1. [Sn(C₂H₃N₃)₂(H₂O)₃]2+ cation in aqueous media, roughly square pyramidal, singlet, ligand bound by 2 ring N, protonated at ring N ×2; ligand, in any protonation state: 1,2,4-triazole: ωB97M-V/SMD//B3LYP-D4 with no outer waters intrinsic atomic orbital charge on Sn 1.12 e, mean intrinsic atomic orbital charge per 1,2,4-triazole ligand 0.32 e, mean intrinsic atomic orbital charge per water ligand 0.08 e, intrinsic atomic orbital charge on the most positive H 0.427 e